{"compound": "Ti4NbN5", "space_group": "C2/m", "method": "r2SCAN meta-GGA", "unscreened Drude plasma energy [eV]": 6.81, "smallest principal value of unscreened ħω_p [eV]": 6.13, "energy of the lowest-lying plasmon [eV]": 2.98, "transparency window width above the plasmon energy [eV]": 0.00, "quasi-static Q_LSPR (−ε_1/ε_2) at 633 nm": 3.8, "percentage of solar radiation absorbed by an opaque slab [%]": 20}
{"compound": "TiNb₂Ge₂", "space_group": "P4/mbm", "method": "r2SCAN meta-GGA", "minimum Ge–Ge interatomic distance [Å]": 2.55, "nearest-neighbour Nb–Ge distance [Å]": 2.60, "nearest-neighbour Ti–Ge distance [Å]": 2.65}